Calculated properties

Calculations on the (100) surface of Ti3Ag (P4/nmm) (7.2 Å film) with PBEsol (remark: doubtful: the cells may differ in a second way, such as a distortion that only some of them made, so their differences needn't come from the stated change) yield an E$_{vac}$ − E$_{F}$ of 3.6 eV.
Calculations on the (010) surface of iron palladium antimonide FePdSb$_{4}$ (P2$_{1}$/c) (12.7 Å thick film) with TASK yield an E$_{vac}$ − E$_{F}$ of 4.1 eV.
Calculations on the (100) surface of zirconium niobium nitride ZrNb$_{2}$N (P4/nmm) (4.9 Å thick film) with MS0 yield an E$_{vac}$ − E$_{F}$ of 3.4 eV.
With r²SCAN+rVV10, we obtain for the (11-20) surface of MgLaNi2As2 (P-3m1) (8.2 Å film) an E$_{vac}$ − E$_{F}$ of 3.8 eV.